Calculated properties

r²SCAN gives O-site Te in baddeleyite (zirconium dioxide) (at the O site with 3 Zr neighbors (average distance 2.09 Å), spin moment 0 μB in the +8 charge state and 1 μB in the +7 charge state) (remark: it has rearranged away from the named sites; one charge is never the lowest (negative U); an unsure charge correction; such values missed their lab check) a relaxation energy (charge +8, from the geometry of charge +7) of 1.84 eV and a relaxation energy (charge +7, from the geometry of charge +8) of 2.06 eV. r²SCAN predicts that Li in an interstitial position in monoclinic hafnia (total magnetization (μB): 1 for q = 0, 0 for q = -1) (remark: one charge is never the lowest (negative U); one charge would lose its carrier to a band; such values missed their lab check) has a relaxation energy (charge 0, from the geometry of charge -1) of 0.74 eV, a Huang Rhys factor (charge 0, from the geometry of charge -1) of 21, an effective phonon energy (charge 0, along the 0/-1 configuration coordinate) of 25 meV and an effective phonon energy (charge -1, along the 0/-1 configuration coordinate) of 24 meV. HISS gives N-site Ge in beta-silicon nitride (nitrogen site having 3 silicon neighbours, mean distance 1.74 Å, excess of spin-up over spin-down worth 1 μB at charge 0 and 0 μB at charge -1, charge 0 relaxed to a metastable form) (remark: one charge is never the lowest (negative U); it has rearranged away from the named sites; such values missed their lab check) a relaxation energy (charge 0, from the geometry of charge -1) of 1.20 eV and a relaxation energy (charge -1, from the geometry of charge 0) of 1.35 eV. DD-r²SCAN gives a substitutional Se atom in diamond cubic silicon (total magnetization (μB): 1 for q = +1, 0 for q = 0) (remark: such values missed their lab check) a relaxation energy (charge +1, from the geometry of charge 0) of 0.02 eV, a Huang Rhys factor (charge +1, from the geometry of charge 0) of 0.52, an effective phonon energy (charge +1, along the +1/0 configuration coordinate) of 37 meV, a relaxation energy (charge 0, from the geometry of charge +1) of 0.02 eV, a Huang Rhys factor (charge 0, from the geometry of charge +1) of 0.52 and an effective phonon energy (charge 0, along the +1/0 configuration coordinate) of 37 meV. DD-r²SCAN predicts that interstitial H next to interstitial O in α-quartz SiO2 (P3221) (net spin 1 μB at charge 0 and 0 μB at charge -1, in a metastable form at charge 0) (remark: such values missed their lab check) has a relaxation energy (charge 0, from the geometry of charge -1) of 2.49 eV and a relaxation energy (charge -1, from the geometry of charge 0) of 3.14 eV. HSE06 predicts that an O vacancy adjacent to an In vacancy in monoclinic IGZO (P2/m) (ordered-cation model, In site coordinated by 6 O at 2.19 Å on average and O site by 3 In and 1 Zn at 2.12 Å on average, total magnetization 1 μB (q = 0) and 0 μB (q = -1)) (remark: from an extrapolated curve; such values missed their lab check) has a relaxation energy (charge 0, from the geometry of charge -1) of 1.04 eV and a Huang Rhys factor (charge 0, from the geometry of charge -1) of 32. HISS predicts that Pt on Hf's site in HfZrO4 (Pc) (net spin 1 μB at charge -3 and 0 μB at charge -4) (remark: it has rearranged away from the named sites; one charge is never the lowest (negative U); such values missed their lab check) has a relaxation energy (charge -3, from the geometry of charge -4) of 1.68 eV and a relaxation energy (charge -4, from the geometry of charge -3) of 1.62 eV. HISS predicts that a Ga vacancy adjacent to Ga-site Sc in wurtzite gallium nitride (total magnetization (μB): 2 for q = +1, 3 for q = 0) (remark: may be a broken-symmetry spin state; the spin is unsure; the pair isn't bound at some charges; such values missed their lab check) has a relaxation energy (charge +1, from the geometry of charge 0) of 0.66 eV, a Huang Rhys factor (charge +1, from the geometry of charge 0) of 15, an effective phonon energy (charge +1, along the +1/0 configuration coordinate) of 38 meV, a relaxation energy (charge 0, from the geometry of charge +1) of 0.61 eV, a Huang Rhys factor (charge 0, from the geometry of charge +1) of 14 and an effective phonon energy (charge 0, along the +1/0 configuration coordinate) of 39 meV.